First-principles data

[hybrid DFT (HSE06)] NaO4Re in Pnma: computed band gap = 6.2 eV
[r2SCAN+U] Na2NiAlF7 in Imma: formation energy = -3.2 eV/atom
[DFT (r2SCAN)] Br2In in I-4: density = 4.05 g/cm³, energy above competing phases = 53 meV/atom, cohesive energy = 2.58 eV/atom [lab value: Br2In (Pnna): density 4.22 g/cm³]
[DFT (r2SCAN)] Be5Co4V in P4/mmm: shear modulus = 106 GPa, Young's modulus = 269 GPa
[PBEsol+DMFT at 600 K with U = 7 eV and no U on the anions, paramagnetic] Cr3SeCl7 in P3m1, u: 7.0, double counting: following, kelvin: 600: paramagnet's gap by DMFT = 1.4 eV, paramagnet's largest lasting local moment along one axis by DMFT = 3.1 μB, largest instantaneous local moment along one axis by DMFT = 3.30 μB
[DFT (r2SCAN)] CoNiTi2 in Fm-3m: bulk modulus = 160 GPa
[DFT (r2SCAN)] Fe13Pt3 in Pm-3m: largest atomic moment = 3.08 μB, magnetisation = 2.24 T, size of the spin polarisation at Fermi level = 42 %, lead of parallel spins over the best other order = 102 meV per magnetic atom
[hybrid DFT (HSE06)] AgCl4CuHg in I-4: magnetic moment = 0.0 μB/atom
[DFT (r2SCAN)] Y4Fe4Co12B3C in P-6m2 (remark: the magnetic order is undecided): largest atomic moment = 2.96 μB, magnetisation = 0.00 T, size of the spin polarisation at Fermi level = 0.0 %, lead of parallel spins over the best other order = -4 meV per magnetic atom
[DFT (r2SCAN)] AlF6K2Na in Fm-3m: shear modulus = 34 GPa, Young's modulus = 84 GPa
[r2SCAN+D4] I2Si2Te3 in C2/m: magnetic moment = 0.0 μB/atom
[r2SCAN+rVV10] K2Te2Zn in Ibam: energy given off on taking up O2 = 4.48 eV per molecule, mass that the first step takes up as O2 = 4.0 %
[r2SCAN+U] Fe4Li4Ni3O11 in Cm: density = 4.99 g/cm³, energy above competing phases = 23 meV/atom
[DFT (r2SCAN)] Li7Si2O6(AsO4) in P21: density = 2.83 g/cm³, energy above competing phases = 4 meV/atom, cohesive energy = 5.05 eV/atom
[DFT (r2SCAN)] H2KO4P in I-42d: electronic permittivity by r2SCAN = 2.29 [lab value: electronic permittivity 2.16 (single crystal, at 500 nm, along c, square of index near 500 nm, not long-wavelength limit)]
[DFT (r2SCAN)] Ag5Al2Fe3S10 in Pm: energy above competing phases = 29 meV/atom, cohesive energy = 3.85 eV/atom
[r2SCAN+rVV10] Cu3K3P2 in R-3m: formation energy = -0.4 eV/atom
[DFT (r2SCAN)] Gd3Ni2 in C2/m: formation energy = -0.3 eV/atom
[DFT (r2SCAN)] Mn6OsRu in R-3m: bulk modulus = 138 GPa
[hybrid DFT (HSE06)] IrNaO6Ru in P312: magnetic moment = 0.0 μB/atom
[DFT (r2SCAN)] Ge3O10Ti2 in Cm: formation energy = -2.4 eV/atom
[r2SCAN+rVV10] FeRu2Si in Fm-3m: magnetic moment = 1.0 μB/atom
[HSEsol] Na2Li2BaTe3 in P4mm: volume = 29 Å³/atom
[DFT (r2SCAN)] Ge2La2Sc in P4/mbm: volume = 26 Å³/atom